First-principles data

r2SCAN predicts that Ba2TaO5 (P1) (remark: the magnetic order is undecided) has a net magnetic moment μ of 0.03 Bohr magnetons per atom.